compound  case  method  mean atomic charge of Y from Bader analysis [e]  mean atomic charge of Hf from Bader analysis [e]  mean atomic charge of Zr from Bader analysis [e]  mean atomic charge of O from Bader analysis [e]
Hf0.5Zr0.5O2:Y (Pca2₁, 6.25% cation-site substitution, 1.56% of O sites vacant for charge balance)  (001) film, ε_xx = ε_yy = -1%, single SQS cell (Hf15Zr15Y2O63)  r²SCAN+rVV10  2.23  2.73  2.68  -1.36